[PBE] Ruddlesden-Popper dibarium stannate (space group #139), (001)-plane biaxial strain: -3.6%, cell clamped out of plane: energy relative to the unstrained structure = 35.23 meV per atom, average of the two in-plane principal stresses (tension taken as positive) = -10.03 GPa
[EAM (force field)] Mo₂W₅Ta (space group #6), -1% isotropic strain within the (010) plane: energy relative to the unstrained structure = 5.144 meV per atom, average of the two in-plane principal stresses (tension taken as positive) = -5.222 GPa
[PBE] Al₂InLa₂Sb (space group #44), -3% isotropic strain within the (001) plane: energy relative to the unstrained structure = 14.73 meV per atom, average of the two in-plane principal stresses (tension taken as positive) = -2.914 GPa
[r2SCAN] vacancy-ordered double perovskite rubidium hexabromostannate(IV) (space group #225), -0.75% isotropic strain within the (001) plane: energy relative to the unstrained structure = 0.287 meV per atom, average of the two in-plane principal stresses (tension taken as positive) = -0.156 GPa
[GFN1-xTB (tight binding)] SiGe (space group #164), +0.8% isotropic strain within the (112̄0) plane: energy relative to the unstrained structure = 1.352 meV per atom, average of the two in-plane principal stresses (tension taken as positive) = 1.190 GPa
[SevenNet-l3i5 (machine-learned potential)] Ti₃HfO₈ (space group #65), (001)-plane biaxial strain: +1%, cell clamped out of plane: energy relative to the unstrained structure = 2.962 meV per atom, average of the two in-plane principal stresses (tension taken as positive) = 4.123 GPa
[PET-OMAD-S (machine-learned potential)] GST-124, two-dimensional (2D) nanosheet, under an in-plane biaxial strain of +1.5%: energy relative to the unstrained structure = 2.393 meV per atom, average in-plane stress σ2D (+ tensile, − compressive) = 1.130 N/m
[GFN1-xTB (tight binding)] Ti₈CN₃ (space group #21), +1% isotropic strain within the (001) plane: energy relative to the unstrained structure = 2.445 meV per atom, average of the two in-plane principal stresses (tension taken as positive) = 2.673 GPa
[PBE] SnTiS₄ (space group #74), +0.75% isotropic strain within the (100) plane: energy relative to the unstrained structure = 0.540 meV per atom, average of the two in-plane principal stresses (tension taken as positive) = 0.638 GPa
[PET-MAD-S 1.6 (machine-learned potential)] alpha-tungstia (space group #129), -0.8% isotropic strain within the (001) plane: energy relative to the unstrained structure = 2.141 meV per atom, average of the two in-plane principal stresses (tension taken as positive) = -3.087 GPa
[PET-OMat-S+D3(BJ) (machine-learned potential)] MoSeTe (space group #160), -2.4% isotropic strain within the (0001) plane: energy relative to the unstrained structure = 14.87 meV per atom, average of the two in-plane principal stresses (tension taken as positive) = -4.754 GPa
[bond-order (force field)] ZnCdTe₂ (space group #31), +2% isotropic strain within the (001) plane: energy relative to the unstrained structure = 6.517 meV per atom, average of the two in-plane principal stresses (tension taken as positive) = 1.666 GPa
[LDA] LiKTe (space group #129), +1.5% isotropic strain within the (001) plane: energy relative to the unstrained structure = 1.258 meV per atom, average of the two in-plane principal stresses (tension taken as positive) = 0.602 GPa
[LDA] SnSi3C4 (space group P-43m), -2.4% uniaxial strain along [111]: energy relative to the unstrained structure = 9.335 meV per atom, uniaxial tensile stress (negative in compression) = -11.06 GPa
[r2SCAN+D3(BJ)] SiCl3 (space group C2/m), +6.75% shear strain between [010] and [100]: energy relative to the unstrained structure = 2.592 meV per atom, σ_shear = 0.434 GPa
[PBE] magnesium dioxide (space group #166), shear strain of +1.8% between the [11̄00] and [0001] directions: energy relative to the unstrained structure = 0.588 meV per atom, σ_shear = 1.008 GPa